DFT results

Q: What does Boltzmann equation in r2SCAN give for orthorhombic Pd3Pt5Se8 (Pmmm) (remark: without scattering by electrons)?
A: The max-to-min anisotropy ratio of the phonon thermal conductivity at 300 K from r²SCAN BTE calculations is 1.99, the smallest principal value of the lattice thermal conductivity tensor at 300 K from the Boltzmann transport equation with r²SCAN is 12.08 W/mK, the average κL at 300 K (BTE, r2SCAN) is 19.63 W/mK and the r2SCAN orientationally averaged lattice thermal conductivity κ_lat for 50 nm grains at 300 K is 7.6 W/mK.

Task: estimate the r2SCAN result for the (102) facet of tetragonal V2MoSi (P4_2/mmc).
Answer: surface energy σ 2.76 J m-2

Q: What does r2SCAN give for hexagonal Re7Pt (P-6m2)?
A: The mass per unit volume is 21.21 g/cm^3, the cohesive energy of the solid is 7.41 eV/atom and the total DOS at the Fermi energy is 0.715 per eV per atom.

Q: What does HSE06 give for monoclinic ordered Na0.5Li0.5Ca2SbO (P2/m)?
A: The smallest vertical energy difference, up to 5 eV, between the electron band and the next band near the conduction band edge in HSE06 is 0.38 eV and the averaged effective mass of the heavier carrier type with the HSE06 hybrid functional is 0.34 m_0.